DFT results

At the DFT-r2SCAN level, W8C7 (P-6m2) shows a density of 15.60 g/cm^3, a decomposition energy (negative if stable) of 173 meV/atom, an E_coh of 7.80 eV per atom and a total DOS at the Fermi energy of 0.24 per eV per atom.

According to r²SCAN's bands and phonons, by Fröhlich's formula, Ba3(AsO4)2 (#166) has a Fröhlich α (electron or hole, whichever is larger) with r2SCAN phonons of 9.0.